First-principles data

Crystal & Space group & Functional & Result & experimental value \\
\hline
InP & P4/nmm & PBE+D3(BJ) & mass density 5.676 g/cm3; mean nearest-neighbor separation 2.684 angstrom; lattice constant a 4.521 angstrom; c-axis length 4.174 angstrom; mean P-site bond distance (CN = 4) 2.684 angstrom & InP (F-43m): density 4.79 g/cm³ (300 K) \\
Hf$_{2}$N$_{5}$TiZr$_{2}$ & R$\bar{3}$m & DFT-PBEsol & mass density 9.787 g/cm3; mean nearest-neighbor separation 2.220 angstrom; lattice constant a 3.161 angstrom; c-axis length 38.67 angstrom; mean Ti-site bond distance (CN = 6) 2.178 angstrom & - \\